## beta-CoAl, V_Al× defect, 32-atom host supercell
DFT (PBE) results
density of states within about 0.4 eV of the Fermi energy: 0.406 states/eV per atom

## ordered InTe0.375Se0.375S0.25 (P3m1), Si_In defect (site 4 of 8), doped with 12.5% silicon
PBE0 results
remark: doubtful: the step to a band edge, which was taken from another method's bands, may not hold here
computed energy separation between the highest filled and lowest empty states: 0.000 eV

## Al4PAsSb2 (R3m), (11-20) surface, 6.3 Å film
DFT (PBE) results
⟨d_NN⟩: 2.509 angstrom
film thickness measured between the outermost atomic centers: 5.022 angstrom
shortest nearest-neighbor distance: 2.335 angstrom

## W3Ge2Si4 (C2/m), (010)-oriented surface, thickness t = 9.2 Å
MACE-MPA-0 (machine-learned potential) results
E_surf: 1.68 J/m^2

## Al4C2Si, (11-20) thin film, thickness t ≈ 7 Å (ordered-cell indices), Sn substitution at the outermost Si sites
DFT (PBE) results
EA: 4.05 eV

## MgSn3O4 (Pmm2)
r2SCAN+D3(BJ) results
mean atomic volume: 17.1 Å3/atom

## KCl, (110) thin film, slab thickness of about 11 Å
PBE0@PBE results
computed bandgap energy: 6.30 eV

## GaAl2 (C2/m), (001)-oriented surface, thickness t = 18.8 Å
DFT (PBE) results
density of states within about 0.2 eV of the Fermi energy: 0.454 states/eV per atom

## BaPd2P2 (P4/mmm)
DFT (PBE) results
lattice parameter a: 4.301 angstrom
cell length c: 5.689 angstrom
lab value: a = 4.256, c = 5.647 Å (CeMg2Si2 type, powder)

## Hf3S2Se2Te2 (C2/m), freestanding sheet, 2L
PBE+D3(BJ) results
⟨d_NN⟩: 2.628 angstrom
separation of the outermost nuclei along the surface normal: 10.28 angstrom
average interlayer spacing: 6.447 angstrom

## Ti2NbN3 (Immm), (001) surface, 13.6 Å film
DFT (PBEsol) results
⟨d_NN⟩: 2.081 angstrom
film thickness measured between the outermost atomic centers: 12.14 angstrom
shortest nearest-neighbor distance: 1.989 angstrom

## PbSnO2 (P4/nmm)
PBE+D3(BJ) results
lattice parameter a: 3.921 angstrom
cell length c: 9.838 angstrom
volumetric mass density: 7.857 g/cm³
⟨d_NN⟩: 2.275 angstrom
average interlayer spacing: 4.919 angstrom

## NiPS3 (C2/m), V_S× defect (site 2 of 2), 30-atom host supercell
r2SCAN+rVV10 results
total spin moment per cell: 0.000 μ_B
largest atomic spin magnetic moment: 1.406 μ_B

## TaC, (001) thin film, slab thickness of about 13 Å
DFT (PBE) results
density of states within about 0.2 eV of the Fermi energy: 0.277 states/eV per atom

## Ni3Si (Pm-3m), neutral B interstitial, 32-atom cell, Si-rich
DFT (LDA) results
remark: doubtful: it includes the strain energy of another functional's geometry
energy of formation: 0.02 eV

## CdZnNF (P3m1), (11-20)-oriented surface, thickness t = 8.5 Å
SevenNet-0 (machine-learned potential) results
E_surf: 0.44 J/m^2

## Ti2IrCo2Al (Amm2)
PET-OMat-S (machine-learned potential) results
minimum optical phonon frequency ω_min at the Γ point (imaginary modes negative): 136.3 cm^-1

## NaAlGe (P4/nmm), (100)-oriented surface, thickness t = 8.3 Å
DFT (PBEsol) results
remark: doubtful
density of states within about 0.2 eV of the Fermi energy: 0.118 states/eV per atom

## alpha-Si3N4 (P31c), neutral Si vacancy (site 2 of 2), 28-atom cell
DFT (r2SCAN) results
total spin moment per cell: 4 μ_B
largest atomic spin magnetic moment: 0.645 μ_B

## ordered CdSe0.75S0.25 (P-43m), V_Cd× defect, supercell size: 32 atoms, reference: pure elements
DFT (PBEsol) results
energy of formation: 3.42 eV

## BaSi2 (Fddd)
DFT (LDA) results
density of states within about 0.4 eV of the Fermi energy: 0.326 states/eV per atom

## AsP3 (R-3m)
PBE+D3(BJ) results
remark: doubtful: differences from other cells or methods may come from unequal k-meshes, smearings or other settings
stiffness matrix element C44: 74.74 GPa

## GeBiSbTe4 (C2/m)
rev-vdW-DF2 results
average interlayer spacing: 13.76 angstrom

## α-cristobalite SiO2 (P4_32_12), (001)-oriented surface, thickness t = 8.8 Å
DFT (PBEsol) results
⟨d_NN⟩: 1.587 angstrom
film thickness measured between the outermost atomic centers: 7.849 angstrom
shortest nearest-neighbor distance: 1.518 angstrom